Computed values

[r²SCAN on r²SCAN+rVV10 geometries] amorphous HfO2 with 6.7 OH per nm², surface O atom (bonded to 2 Hf, and to Ga of the adsorbate; 1.7 Å below the adsorbate-free surface's top heavy atom) beside intact adsorbed GaCl3, coverage 0.84 per nm² (remark: one small patch, and a learned potential made the glass; a bond of the surface opens): Bader charge of O (ground state) = -1.31 e, Bader charge of O (with the core hole, counting its charge) = -0.79 e
[a collision-limit estimate on PBE0-D3(BJ) with Lindemann falloff] gas-phase reaction Ru(Me-amd)2(CO)2 → Ru(Me-amd)2(CO) + CO, Me-amd: N,N'-dimethylacetamidinate (remark: not checked against measurements): log10 of an upper bound on the rate constant in s⁻¹ (300 °C, in 100 Pa of N2) = 1.5
[HSE06 ΔSCF on r²SCAN+rVV10 geometries] bare zinc-blende ZnS(110), O atom (bonded to H and C; donating an H bond to O) of intact adsorbed acetylacetone (enol), coverage 0.82 per nm² (remark: its lab check passed, but had no case like this): core-level O 1s binding energy (from the vacuum level of the adsorbate-free surface, calibrated to one measured line) = 539.24 eV
[r²SCAN+rVV10//rev-vdW-DF2] reaction Al(Me-amd)* → Al* + Me-amd* on Al/Cu-terminated η2-CuAl(001) (axes b < c < a), Me-amd: N,N'-dimethylacetamidinate (remark: this method puts whole depositions too far uphill): reaction energy (each species adsorbed separately) = -0.39 eV
[HSE06-D3(BJ) on r²SCAN+rVV10 geometries] one selenium atom on free-standing monolayer hexagonal BN with a 21.8° tilt boundary made of pentagons and heptagons, with N–N bonds, relaxed defect asymmetric between its two sides, one designated the upper (remark: r2SCAN+rVV10 missed the one such barrier measured; bonds of the sheet break open; the atom probably desorbs more easily than it passes; partly strain, at r2SCAN+rVV10's lattice constant): barrier to pass through the sheet from where it lands (from above) = 4.26 eV, barrier to pass through the sheet from where it lands (from below) = 4.25 eV
[r²SCAN] Ru in Fm-3m, in compression along [111], other stresses relaxed: transverse strain (perpendicular to the load and to [1-10], at 0.8% compressive strain) = 0.2 %, transverse strain (perpendicular to the load and to [1-10], at 2% compressive strain) = 0.4 %, transverse strain (perpendicular to the load and to [1-10], at 4% compressive strain) = 0.9 %
[DD-PBE0 on HSE06 geometries] monoclinic ZrO2, Sc–Sc complex (Sc_Zr–Sc_Zr), charge -1, spin 1/2, about C1 symmetry, nucleus: Zr with 7 O at 2.05 to 2.24 Å, 2.24 Å from the atom with the most spin (remark: this charge is never the stable one): quadrupole coupling eQVzz/h of ⁹¹Zr = -32.5 MHz, net spin on the atom (in its Voronoi cell) = -0.013 electrons
[RPBE//rev-vdW-DF2] Ni(iPr-dad)2 adsorbed on Ni/Si-terminated NiSi(111) precovered with 3.9 CH3 per nm², 1.54 nm² cell, iPr-dad: 1,4-diisopropyl-1,4-diazabutadiene (remark: the same calculation in rev-vdW-DF2 missed its lab check on clean surfaces; it binds differently on the clean surface): change in adsorption energy from the clean surface (positive if weaker) = -0.34 eV
[r²SCAN+rVV10] bare Mo(110), surface Mo atom (bonded to 10 Mo, and to N of the adsorbate; 0.2 Å above the adsorbate-free surface's top heavy atom; one of 3 alike) beside intact adsorbed Hf(NEtMe)4, coverage 0.65 per nm²: shortest bond length Mo-Mo = 2.72 Å, longest bond length Mo-Mo = 3.20 Å, bond length Mo-N (to the adsorbate) = 2.35 Å
[GGA-PBEsol] α-cristobalite SiO2(101) with 4.9 single silanols per nm², band of the Hf-O stretch of O bonded to Hf and In (mixed with the motion of the slab's own bonds; one mode per cell) at the reacting site after the step Hf-O-H* + InMe3 → Hf-O-InMe2* + CH4 (earlier: HfCl4 binds at O-H and loses Cl as HCl, then H2O replaces the grafted group's Cl with OH, releasing HCl (three times)), 1.6 nm² cell (remark: not checked against measurements; noisy force constants; the product may have lower forms; less sure, as it couples to atoms that were held; rough, from few k-points): infrared intensity (per cell, summed over both in-plane directions) = 230 km/mol
[r²SCAN] amorphous In-Ga-Zn-O (In:Ga:Zn = 1:4:1), O atom (bonded to 2 Ga and 1 Zn; 3.59 Å from the defect) at interstitial H (charge -1; as H on metal; nearest metals Ga at 1.7 Å, Zn at 1.9 Å, Zn at 2.6 Å, Ga at 3.1 Å and Ga at 3.3 Å) (remark: such values missed their lab check; a learned potential made the glass; usually not the lowest form at this charge): quadrupole coupling C_Q of ¹⁷O = 4.74 MHz, field-gradient asymmetry η = 0.65
[HSE06-D3(BJ)//r²SCAN+rVV10] GaAs(110), with one OH on each top Ga and one H on each top As, reaction O-H* + Si2Cl6 → O-Si(SiCl3)Cl2* + HCl (first ligand exchange; SiCl3 = trichlorosilyl), 1.35 nm² cell (remark: not checked against measurements): adsorption energy before reaction (negative if bound) = -1.03 eV, reaction energy (from the separated reactants to the separated products) = -1.04 eV, reaction energy (from the separated reactants to the adsorbed products, before desorption) = -1.27 eV, desorption energy of the gaseous product = 0.23 eV
[r²SCAN] SnO2 (P42/mnm) with I on 2.08% of the O sites (1.1×10²¹ cm⁻³), periodic array of neutral dopants, at the undoped r2SCAN lattice, site symmetry m, no spin-orbit coupling (remark: not checked against measurements; another form is close in energy, and other methods may prefer it): dopant scattering potential for electrons (rms matrix element times cell volume, between states 0.65 Å⁻¹ apart and 1.50 eV from the band edge) = 100 eV Å³
[r²SCAN+rVV10] Pca21-phase ZrO2 doped with 3.12% Y and 3.12% Gd (cation-site basis) and containing 1.56% compensating O vacancies (O-site basis), mechanically free, single Zr30YGdO63 SQS, monodomain, long axis as 1, polarization as 3, sign of P taken from the fluorite reference: clamped-ion piezoelectric constant e33 = 0.61 C/m², internal-strain part of the piezoelectric constant e33 = -2.20 C/m², clamped-ion elastic constant C33 = 415 GPa
[B3LYP-D4/C-PCM] first transition state in the aqueous oxidation of the Si-Si bond of SiH-Si at a corner of a ten-atom cage cut from silicon and capped with H, as on a (111) face (a cluster model of silicon) by H2O2 with F⁻, 3 further explicit waters, etchant at 1 mol/L, its parts already together, multistep oxidation; at this point: Si-O forms and 2 H transfers: Si-Si distance (bond to the leaving group) = 2.351 Å, magnitude of the imaginary frequency = 241 cm-1
[transition-state theory on HSE06-D3(BJ)//r²SCAN+rVV10] otherwise clean GaSb(110), reaction Cl* + H* → HCl(g) (recombinative desorption) at two bonded surface atoms (Ga-Cl and Sb-H), 1.58 nm² cell (remark: r2SCAN+rVV10 missed its lab check on barriers): log10 of the rate constant of crossing the barrier in s⁻¹ (400 °C) = 3.4, log10 of the rate constant of crossing the barrier in s⁻¹ (550 °C) = 5.2, log10 of the rate constant of crossing the barrier in s⁻¹ (700 °C) = 6.4